{"formula": "In4N3Sb", "sg": "Pmm2, no. 25", "xc": "r2SCAN+SOC", "density of states within about 0.2 eV of the Fermi level [states/eV per atom]": 0.168}
{"formula": "Ca2Al3", "sg": "Immm", "xc": "HISS", "density of states within about 0.2 eV of the Fermi level [states/eV per atom]": 0.448}
{"formula": "MgTiZnGa", "sg": "Pmmm, no. 47", "xc": "r2SCAN+SOC", "density of states within about 0.2 eV of the Fermi level [states/eV per atom]": 0.429, "mean Fermi velocity [10⁵ m/s]": 4.575}
{"formula": "TiPdGeSi", "sg": "Pmn2_1, no. 31", "xc": "r2SCAN", "density of states within about 0.2 eV of the Fermi level [states/eV per atom]": 0.444, "shear modulus (Hill average) [GPa]": 57.57, "Young's modulus (Hill average) [GPa]": 150.8, "Poisson's ratio (Hill average)": 0.310, "longitudinal speed of sound in a polycrystal [km/s]": 5.627, "transverse speed of sound in a polycrystal [km/s]": 2.952}
{"formula": "Pt2CuIn", "sg": "I4/mmm, no. 139", "xc": "WC", "density of states within about 0.2 eV of the Fermi level [states/eV per atom]": 0.284, "mean Fermi velocity [10⁵ m/s]": 9.313}
{"formula": "CoIrF6", "sg": "R-3, no. 148", "case": "under an applied pressure of 3 GPa", "xc": "SCAN+rVV10", "density of states within about 0.2 eV of the Fermi level [states/eV per atom]": 0.300, "spin polarisation near the Fermi level [%]": -97.25, "largest spin moment on one atom [μB]": 2.818}
{"formula": "Ni5Al", "sg": "Cmmm", "case": "-4.5% uniaxial strain along [001]", "xc": "HSE06", "density of states within about 0.2 eV of the Fermi level [states/eV per atom]": 0.244, "spin polarisation near the Fermi level [%]": -3.58, "largest spin moment on one atom [μB]": 0.845}
{"formula": "W2CrSi2C5", "sg": "P3m1, no. 156", "case": "using the W2HfSi2C5 cell parameters", "xc": "PBEsol", "density of states within about 0.2 eV of the Fermi level [states/eV per atom]": 0.420, "spin polarisation near the Fermi level [%]": 2.78, "largest spin moment on one atom [μB]": 1.397}
{"formula": "BaPdSb", "sg": "P-6m2, no. 187", "xc": "r2SCAN+rVV10", "density of states within about 0.2 eV of the Fermi level [states/eV per atom]": 0.640, "mean Fermi velocity [10⁵ m/s]": 4.583}
{"formula": "η-AuSn4", "sg": "Ccce, no. 68", "xc": "optB88-vdW", "density of states within about 0.2 eV of the Fermi level [states/eV per atom]": 0.442}
{"formula": "FeCu4S4", "sg": "I-42m, no. 121", "xc": "rVV10+SOC", "density of states within about 0.2 eV of the Fermi level [states/eV per atom]": 0.357, "largest spin moment on one atom [μB]": 2.936, "largest orbital moment on one atom, in size [μB]": 0.017}
{"formula": "LuPt3B", "sg": "P4mm", "xc": "r2SCAN+D3(BJ)-ATM", "density of states within about 0.2 eV of the Fermi level [states/eV per atom]": 0.175}
{"formula": "SrPbP", "sg": "P4/nmm, no. 129", "case": "under an applied pressure of 1.5 GPa", "xc": "r2SCAN+SOC", "density of states within about 0.2 eV of the Fermi level [states/eV per atom]": 0.279}
{"formula": "Ta2VCN2", "sg": "Pm, no. 6", "xc": "PBEsol", "density of states within about 0.2 eV of the Fermi level [states/eV per atom]": 0.284, "shear modulus (Hill average) [GPa]": 160.0, "Young's modulus (Hill average) [GPa]": 406.1, "Drude plasma energy (mean over directions) [eV]": 3.568, "resistivity times mean free path, ρλ (mean over directions) [10⁻¹⁶ Ω m²]": 17.75, "Poisson's ratio (Hill average)": 0.269}
{"formula": "Ca2IrCuC", "sg": "P4/mmm", "xc": "HSE06", "density of states within about 0.2 eV of the Fermi level [states/eV per atom]": 0.321, "shear modulus (Hill average) [GPa]": 43.51, "Young's modulus (Hill average) [GPa]": 110.3, "elastic constant C11 [GPa]": 129.2, "elastic constant C12 [GPa]": 16.58, "elastic constant C13 [GPa]": 20.66}
{"formula": "BaRh2Sn", "sg": "R-3m", "case": "+1.5% uniaxial strain along [0001], other dimensions held", "xc": "HSE06", "density of states within about 0.2 eV of the Fermi level [states/eV per atom]": 0.417, "mean Fermi velocity [10⁵ m/s]": 5.812, "energy relative to the unstrained cell [meV/atom]": 1.515, "uniaxial stress, positive in tension [GPa]": 1.184}